1. amorphous HfO2 bearing 6.7 fluorine atoms per square nanometer, F atom (bonded to Mo; one of 3 alike) of intact adsorbed MoF6, areal coverage of 0.84 per square nanometer: r²SCAN ΔSCF on r²SCAN+rVV10 geometries (remark: its lab check passed, but had no case like this; one small patch, and a learned potential made the glass; the surface is metastable, as it has a lower form; a bond of the surface opens; less sure, as electrons probably drifted into a level that the hole pulls down) binding energy E_b of the fluorine 1s level with respect to the vacuum level of the surface without adsorbates (calibrated to one measured line) 690.63 eV
2. B substituting for Si at the Σ3 (112)[1-10] symmetric tilt grain boundary in diamond-cubic Si, solute on the Si sublattice 3.8 Å from the boundary plane, charge state -1, coverage one atom per 1.45 nm²: r2SCAN (remark: not checked against measurements; no finite-size charge correction; its zero is rough, as the thin grains aren't like the bulk) energy change on moving the solute from a substitutional site in bulk Si to the segregation site -0.02 eV
3. (0001) LaF3 surface, ligand transfer F* + HBr → Br* + HF, which hands Br to a top La atom (originally bonded to 9 F), cell area 1.33 nm²: RPBE//r²SCAN+rVV10 (remark: not checked against measurements) energy of the most strongly bound state found relative to the separated reactants -0.35 eV, reaction energy from the most strongly bound state found to the separated products 0.39 eV
4. reaction Hf(MeCp)2* → Hf(MeCp)* + (MeCp)* on Hf/N-terminated HfN(100): harmonic transition-state theory on optB88-vdW//rev-vdW-DF2 (remark: the same calculation in rev-vdW-DF2 missed its lab check on barriers; only an estimate, as no saddle converged) log10(k_f/s⁻¹) at 200 °C 7.2, log10(k_f/s⁻¹) at 300 °C 8.3, log10(k_f/s⁻¹) at 400 °C 9.1, log10 k_b (s⁻¹ per site, unit coverages) at 300 °C 7.7
5. the reaction SiH3Cl* → SiH2Cl* + H* on Si-terminated NiSi2(111) precovered with 9.5 Cl per nm², 1.15 nm² cell: rev-vdW-DF2 (remark: not checked against measurements; the surface itself rearranges; the layer rearranges into a higher form than its reference, and a lower one may exist) Δ_rE for separately adsorbed species 0.69 eV
6. bare Cu(111), one impact of a neutral 50 eV Ar atom, incident at 75° from the normal, on a line that passes 1.68 Å from Cu at the top and 0.98 Å from Cu at the top, slab at 0 K: r²SCAN molecular dynamics (remark: the error in the total energy is over a tenth of the energy lost; one trajectory, not a mean) exit energy of the reflected Ar 47.69 eV, Ar energy retention on reflection 95.4 %
7. second transition state in the aqueous cleavage of the Si-O bond of Si(OH)3-OSn(OH)3 (a cluster model of a silicate of Sn) by water, 3 further explicit waters, in pure water, associative path; at this point: H transfer: ωB97M-V/SMD//B3LYP-D4 Wiberg bond index (WBI) for the Si-O bond to the departing group 0.58, partial charge on the central Si from IAO population analysis 1.88 e, q_IAO(leaving O) -0.84 e
8. N2TaTi [No. 141], Be-on-N substitution, atomically ordered alloy: r2SCAN (remark: not checked against measurements) dissolution energy of Be with bulk Be and N2 as reference states 3.71 eV
9. shorted thin-film capacitor of wurtzite-structured Al0.67Sc0.33N(0001) with Ti-terminated TiN(111) as top and bottom electrodes, 8 cation planes thick, ordered alloy with zigzag chains of the rarer cation, rock-salt TiN strained to fit the film, abrupt single-domain model, with 1 N removed and 1 O added for each outermost cation at its top interface, at the top electrode: r²SCAN+rVV10 (remark: this method missed its lab check; the electrode is strained by up to 5.6%; a band edge is near the Fermi level in r2SCAN+rVV10, so carriers may spill into the film; includes any change in the interface's bonding) change in the interfacial barrier E_C − E_F on ferroelectric switching (P away from minus toward the electrode) 1.03 eV, effective electrode screening length (λ_eff) 0.043 Å
10. rock-salt-structured BaO with Ba-site Ca substitution (1 in 16 f.u.), single-domain R3m phase at 0 K, strain fixed at the stress-free geometry, pseudocubic a ≤ b ≤ c: LDA (remark: not checked against measurements; seems to include a switch that may be irreversible; the cell is polar, so this may be a frozen ferroelectric's response) c-axis large-signal dielectric constant κ for a ±1 MV/cm field swing 110, ΔP_c at 1 MV/cm (E ∥ c, stiffer sense) 4.35 μC/cm2, charged energy density at 1 MV/cm along c, in the less polarisable sense 2.05 J/cm³, field-induced polarization at 1 MV/cm along c (softer field polarity) 14.92 μC/cm2, stored energy density at 1 MV/cm along c (softer field polarity) 2.07 J/cm³
11. an O vacancy with added F near the interface of amorphous La2O3 on amorphous SiO2, 6.1 Å into the amorphous La2O3 from interface 1: TASK (remark: one site in one model; a metastable level in HSE06; includes a wider rearrangement of the stack; involves a charge at which the stack's own anions bond to each other; the same calculation in HSE06 missed its lab check) +3/+2 CTL referenced to the VBM of amorphous La2O3 1.06 eV
12. isolated slab of 6 cation layers cut parallel to the (100) plane of β-Ga2O3 (space group C2/m), indexing cell 12.2 × 3.0 × 5.8 Å, 2×1 surface supercell, bare faces, 2 Mg-for-Ga and 1 O vacancy per 35 Å² cell, dopants in the surface cation layer: r²SCAN+rVV10 (remark: not checked against measurements) mean Mg ECoN 3.75, average Mg bond length 1.972 Å, average Bader charge on the magnesium atoms 1.67 e, shortest interatomic distance d(Mg–Mg) 2.85 Å, shortest Mg–V_O distance 2.08 Å, average bond vector change in regions remote from the dopants 0.00 Å
13. amorphous InGaZnO4 of low density (5.53 g/cm³), Ga atom (bonded to 4 O; to 5 O without the defect; 2.42 Å from the defect) at an O vacancy (charge 0; the missing O was bonded to 2 In and 2 Ga; nearest metals Ga at 1.8 Å, In at 1.9 Å, Ga at 2.4 Å, In at 2.6 Å and Ga at 3.4 Å): r2SCAN (remark: such values missed their lab check; a learned potential made the glass) ⁷¹Ga quadrupolar coupling constant C_Q -20.2 MHz, η_Q 0.30
14. shorted thin-film capacitor of wurtzite-structured Al0.67Sc0.33N(0001) with Ru-terminated RuAl(001) as top and bottom electrodes, 8 cation planes thick, ordered alloy with zigzag chains of the rarer cation, CsCl-type RuAl strained to fit the film, abrupt single-domain model, polarized from bottom to top, with one N moved from the film's outermost layer into the electrode at the bottom interface, one per 83 Å², neutral cell: LDA on r²SCAN+rVV10 geometries (remark: not checked against measurements; the electrode is strained by up to 5.5%) total-energy change for uptake of that nitrogen atom by the electrode 1.40 eV
15. gaseous ZnHEt, name: ethylhydridozinc: binary-encounter-Bethe (BEB) theory on G0W0 levels//ωB97X-D3(BJ) (remark: not checked against measurements) 10 eV total electron ionisation (EI) cross-section 0.0732 Å², 12 eV total electron ionisation (EI) cross-section 0.413 Å², 15 eV total electron ionisation (EI) cross-section 1.48 Å², 20 eV total electron ionisation (EI) cross-section 3.59 Å², 30 eV total electron ionisation (EI) cross-section 6.62 Å², 50 eV total electron ionisation (EI) cross-section 9.07 Å²
16. Al2O3 on (001) silicon, O atom (bonded to 2 Al at 1.70 to 1.71 Å with an angle of 137°; 6.1 Å from the defect's centre; 3.6 Å into the amorphous Al2O3 from the other interface) at an O vacancy (charge 0; 6.7 Å into the amorphous Al2O3 from the interface) in a stack: HSE06 (remark: one small model of the interface; includes a wider rearrangement of the stack) ground-state IAO charge of O -0.96 e
17. wurtzite GaN, defect pair of an In-on-Ga substitution and a Si-on-Ga substitution, charge +1, C1 symmetry, local vibrational mode: the 4th highest of 7, mainly a stretch of N-Si: r2SCAN (remark: may lie within the host's longitudinal optical band) normalized kinetic energy distribution (KED) weight in the mode for a neighboring N atom 1.79 Å away from the defect's Si 0.54, fraction of the mode's kinetic energy localized on the defect's Si atom 0.16
18. Ag [No. 225], interstitial C, C in its ground-state site, adjacent to 6 Ag, carbon reference state: diamond: PBEsol on rescaled r²SCAN geometries (remark: the same calculation in r2SCAN missed its lab check on heats of solution) solution energy without ZPE correction 3.80 eV
19. GaP [F-43m], cleavage on the (111) plane, cut between atomic planes 2.36 Å apart, with Ga outermost on one side and P on the other: r²SCAN+rVV10 on r²SCAN geometries (remark: not checked against measurements; may depend on the slab's thickness) relaxed work of separation W_sep in the 1×1 surface cell (both surfaces combined) 3.50 J/m², rigid W_sep (both faces together, unrelaxed) 3.57 J/m²
20. wurtzite ZnO [P63mc], Cd migration by the vacancy mechanism, path: the lowest for long-range travel, on Zn's site, paired with a vacancy of Zn, charge -2: PBEsol (remark: not checked against measurements) diffusion barrier 1.03 eV
21. CTi [No. 225], P bound to the Ti vacancy: r²SCAN+rVV10 on rescaled r²SCAN geometries (remark: not checked against measurements; the lowest interstitial has a host atom off its site, which may take a high barrier to reach; in the undisturbed crystal it would dissolve less, bind to vacancies more strongly and perhaps move faster; the lone vacancy reconstructs, with host C displaced off the lattice sites) log₁₀(N_vac/N_host) for a trapped P fraction of 0.5 at T = 100 °C -76.8, log₁₀(N_vac/N_host) for a trapped P fraction of 0.5 at T = 400 °C -42.3, log₁₀(N_vac/N_host) for a trapped P fraction of 0.5 at T = 800 °C -26.3
22. reaction Ni(CH3N(CH3)CH2C(CH3)O)(dmap)* → Ni(dmap)* + CH3N(CH3)CH2C(CH3)O* on Al-terminated Ni2Al3(10-11), dmap: 1-dimethylamino-2-propoxide: harmonic transition-state theory on RPBE//rev-vdW-DF2 (remark: a bond is so stretched that an adsorbate may be little more than its pieces) log10(k_f/s⁻¹) at 200 °C 6.0, log10(k_f/s⁻¹) at 300 °C 7.4, log10(k_f/s⁻¹) at 400 °C 8.4
23. Co [Fm-3m], Mn-O pair (Mn on Co's site and interstitial O), 108-site supercell: PBEsol on rescaled r²SCAN geometries (remark: not checked against measurements; the functionals find different magnetic states) maximum binding energy among the configurations examined (attraction positive) 0.300 eV
24. HfO4Si [No. 141], defect pair of an Al-on-Si substitution and a P-on-Si substitution, charge +1, spin 1/2, about Cs symmetry, nucleus: Al with 4 O at 1.70 to 1.81 Å, part of the defect, 1.81 Å from the atom with the most spin: DD-PBE0 on HSE06 geometries integrated spin magnetization in the atom's Voronoi volume -0.005 electrons